gas-phase reaction Ga(NMe2)3 + NH3 → Ga(NH2)(NMe2)2 + HNMe2 by transition-state theory on r2SCAN-D4//PBE0-D3(BJ) (remark: not checked against measurements; the saddle lies below the separated products; the barrier from the reactants' complex may be much higher) → log10 of the effective first-order rate constant in s⁻¹ for 100 Pa of coreactant at 200 °C 3.6, log10 of the effective first-order rate constant in s⁻¹ for 100 Pa of coreactant at 300 °C 3.4, log10 of the effective first-order rate constant in s⁻¹ for 100 Pa of coreactant at 400 °C 3.3
cyclo[CH(SiH)CHCHCHCH](a) → Cp(a) + SiH(a) step on a NiSi2(111) slab with Si termination by rev-vdW-DF2 (remark: this method missed its lab check) → forward activation barrier from the adsorbed reactant 0.47 eV
non-crystalline InGaZnO4 formed by cooling at 270 kelvin per picosecond, O atom (bonded to 1 In and 2 Ga; 2.96 Å from the defect) at an O vacancy holding one H (charge +1; as H on metal; the missing O was bonded to 2 In, 1 Ga and 1 Zn; nearest metals Ga at 1.8 Å, Zn at 2.2 Å, In at 2.6 Å, In at 2.8 Å and Ga at 3.3 Å) by DFT (r2SCAN) (remark: not checked against measurements; a learned potential made the glass; without the cell's charged background, about 0.2 eV higher per unit of positive charge; with the core hole its sign may differ) → initial-state oxygen 1s core-electron binding energy minus its mean value in the film without defects 0.48 eV, initial-state contribution to the O 1s binding energy shift, referenced to the same atom with no defect present -0.07 eV
gas-phase reaction SbH3 → SbH2 + H by PBE0-D3(BJ) → bond dissociation energy at 298 K (as an enthalpy) 269.1 kJ mol⁻¹, ΔS of reaction at T = 298 K and p = 1 bar 116 J/(mol K)
monoclinic Ga2O3, magnesium substitutional on gallium neighboring the hydrogen interstitial (Mg_Ga–H_i), charge +1, spin 1/2, on the Ga site with 6 O at a mean 2.00 Å, about C1 symmetry, nucleus: H with 1 O at 0.98 Å, part of the defect, 3.62 Å from the atom with the most spin by hybrid DFT (HSE06) → smallest-magnitude principal value of the ¹H hyperfine tensor -1.38 MHz, ¹H hyperfine parameter A2 (principal values ordered by magnitude) -1.52 MHz, largest-magnitude eigenvalue of A(¹H) 2.76 MHz
monoclinic GaAl7N8 in Cm, phosphorus substitutional on nitrogen (P_N), ordered alloy, substitution at a 2a site surrounded by 3 aluminum and 1 gallium atoms, on average 1.91 Å away by hybrid DFT (HSE06) (remark: an unsure finite-size correction; the host's gap may be too narrow) → charge-state transition level (6+/1+) referenced to the VBM 0.32 eV, charge-state transition level (6+/1+) under the CBM 4.91 eV
HF-induced Si–Si bond scission in the silicon model cluster Si(SiH3)F2–SiH3 in the aqueous phase, 6 added explicit waters, c(etchant) = 1 mol/L, along the associative path by ωB97M-V/SMD//B3LYP-D4 (remark: this method missed its lab check) → Gibbs free energy of the reactant complex relative to the separated reactants at 25 °C 24.1 kJ mol⁻¹, Gibbs free energy of the first transition state (Si-F bond formation) relative to the separated reactants at 25 °C 25.6 kJ mol⁻¹, free-energy difference at 25 °C (first intermediate, an adduct, minus separated reactants) 4.6 kJ mol⁻¹, Gibbs free energy of TS2 (Si–Si bond cleavage) relative to the separated reactants at 25 °C 73.7 kJ mol⁻¹, ΔG of the second intermediate vs. separated reactants (bond broken, new group bound to the center, 25 °C) 67.2 kJ mol⁻¹, ΔG of the product complex vs. separated reactants (25 °C) -114.8 kJ mol⁻¹
amorphous SiO2 with 4.1 OH/nm², reaction MoOF4 → MoOF3* + F* at a full inhibitor layer of bis(dimethylamino)dimethylsilane (bound by SiMe2(NMe2)2 + H* → SiC4H12N* + C2H7N; 2.1 per nm²), 1.45 nm² supercell, gas pressure 10 Pa by transition-state theory on r2SCAN+rVV10 (remark: not checked against measurements; a product has no bond to the surface, and might desorb; from a constrained structure, not a true saddle; one patch of a glass that a learned potential made; the product can fall back, so it assumes a further step that takes 1 s; the slab has a lower form; with estimated vibrations) → base-10 logarithm of the per-site net rate in s⁻¹ at 250 °C, assuming no competing reactions -7.0, base-10 logarithm of the per-site net rate in s⁻¹ at 400 °C, assuming no competing reactions -8.3, base-10 logarithm of the per-site net rate in s⁻¹ at 550 °C, assuming no competing reactions -9.3
the reaction CH2CHCCH2* + O* → CH2CHCCH* + OH* on Rh(211) by rev-vdW-DF2 (remark: this method missed its lab check) → ETS − EIS, with the reactants adsorbed separately as the initial state 0.93 eV
a-InGaZnO (In:Ga:Zn = 5:1:3), mean spectrum of 8 random O atoms, no defects, quench #4, broadening = 1 eV, energy calibrated to expt. ZnO peak by r2SCAN with a full core hole (remark: such values missed their lab check; a learned potential made the glass) → oxygen K-edge photoabsorption onset (defined by σ reaching 0.25 Mb) 531.59 eV, O K-edge XAS centroid (528–548 eV) 538.37 eV, O K-edge XANES peak energy (peak 1 of 2) 534.2 eV, energy of the 2nd of 2 maxima in the oxygen K-edge X-ray absorption spectrum 538.3 eV
gaseous ZnBrI, name: bromoiodozinc by PBE0-D3(BJ)//ωB97X-D3(BJ) (remark: not checked against measurements) → IP_ad 9.76 eV, electron affinity (adiabatic) 1.32 eV
cubic Co in Fm-3m, oxygen interstitial (O_i), FM, lowest-energy site, O coordinated by 6 Co by RPBE → minimum O-Co distance 1.94 Å, distance from O to the nearest ideal Co lattice site 1.78 Å